| compound | system | method | remark | average effective coordination number of In | average nearest-neighbor bond length of In [Å] | avg. In partial charge (Bader) [e] | In–In NN distance [Å] | distance from the O vacancy to the nearest In atom [Å] | mean change in the vectors of bonds distant from the dopant sites [Å] |
|---|---|---|---|---|---|---|---|---|---|
| freestanding (100)-oriented Hf0.5Zr0.5O2 thin film 6 cation layers thick, cut from the ferroelectric orthorhombic Pca2_1 phase | polar along c, Hf and Zr alternating plane by plane, 1×2 supercell, clean, 2 In replacing Hf and 1 missing O per 51 Å² cell, dopants placed in the subsurface cation layer of the face that had the lower vacuum level prior to doping | r2SCAN+rVV10 | not checked against measurements | 5.25 | 2.127 | 1.96 | 3.45 | 1.93 | 0.02 |